1. Ta7Co6 (R-3m), +3% uniaxial strain along [0001]: PBEsol density of states within about 0.4 eV of the Fermi energy 1.139 states/eV per atom, strain energy Es 12.77 meV atom⁻¹, uniaxial stress (+ tensile, − compressive) 9.699 GPa
2. triclinic C₆H₁₇SbN₂O₅ (P-1), fixed C₆H₁₇AsN₂O₅ cell: HSE06+D3 computed Eg 4.19 eV
3. tetragonal Ce₂AsCl₂I (P4mm), uniaxial strain ∥ [001]: +1%: optB86b-vdW total magnetic moment per atom 0.31 μB per atom
4. tetragonal GaAg₃Te₄ (I-42m): HSE06 formation energy from the elements -0.16 eV/atom
5. MgCdHg2Te4 (P3m1): HSE06 atomic volume 35.0 Å³ per atom
6. orthorhombic Ni₂Co₃Mo₃ (Pmm2), fixed Mo₃Co₃Pt₂ cell: AM05 total magnetic moment per atom 0.54 μB per atom
7. rhombohedral Mo₂W₃Ta₂ (R-3m): r2SCAN formation energy from the elements -0.13 eV/atom
8. orthorhombic Ir₂Nb₃Zr₃ (Pmm2): HSE06 computed Eg 0.00 eV
9. BaAsO3 (Fm-3m): PBEsol atomic volume 12.9 Å³ per atom
10. trigonal Zn₅MgS₄Se₂ (P3m1), at p = 3 GPa: BLYP computed Eg 1.76 eV
11. trigonal ZnHg₂SeTe₂ (P3m1): MACE-MPA-0 (machine-learned potential) formation energy from the elements -0.27 eV/atom
12. cubic HfSrO₃ (Pm-3m), initial space group: Pm-3m: PBEsol a-axis length 4.096 Å, calculated density 7.591 g cm⁻³, mean nearest-neighbour distance 2.218 Å, smallest separation between any hafnium atom and another atom 2.048 Å; vs observed: a = 4.08 Å (E2_1 (perovskite type)); HfSrO3 (perovskite): density = 7.74 g/cm³ (from unit-cell volume)
13. orthorhombic Ga₂MgTe₄ (Fmm2): PBEsol optical absorption threshold at 10 per micron 1.698 eV, 589 nm reflectivity 33.16 %, 589 nm refractive index 3.549, Im(ñ) at 589 nm 0.738, 193 nm refractive index 1.186, Im(ñ) at 193 nm 2.322
14. RhLiZnGa (Pm), +1.5% uniaxial strain along [001]: r2SCAN atomic volume 13.8 Å³ per atom
15. MnFe4 (C2/m), +3.6% biaxial strain in the (001) plane: optB88-vdW total magnetic moment per atom 1.90 μB per atom
16. hexagonal Nb₃V₃Ge₂Si (P-62m): PBEsol a-axis length 6.744 Å, lattice parameter c 3.406 Å, calculated density 7.488 g cm⁻³, mean nearest-neighbour distance 2.528 Å, d_min(V–first shell) 2.403 Å, longest V–neighbour distance in the first coordination sphere 2.938 Å
17. tetragonal AlY₆N₇ (I4/mmm): r2SCAN directional harmonic mean hole mass ⟨1/mh*⟩⁻¹ 0.420 mₑ
18. monoclinic AgWBa₂O₆ (C2/m): HSE06 computed Eg 0.00 eV
19. rhombohedral Ta₄C₃P (R-3m): HSE06 lowest zone-center optical phonon frequency (negative if imaginary) 74.88 cm⁻¹
20. B₂NSb, free-standing 2D crystal: HSE06 computed Eg 0.90 eV
21. tetragonal PtLaBa (P4/nmm), fixed BaCaPt cell: r2SCAN (remark: doubtful) density of states within about 0.2 eV of the Fermi energy 1.016 states/eV per atom
22. C2H6S6 (P21/c): LDA directional harmonic mean hole mass ⟨1/mh*⟩⁻¹ 2.841 mₑ
23. tetragonal PdV₂Si₂ (P4/mbm), -2.25% (001) biaxial strain, out-of-plane dimension fixed: r2SCAN density of states within about 0.2 eV of the Fermi energy 0.796 states/eV per atom, average in-plane stress (tensile positive) -12.01 GPa
24. hexagonal Ti₄PbZnN₂ (P-6m2), +0.8% equibiaxial strain in (0001): r2SCAN relative change in the (0001) interplanar spacing -0.599 %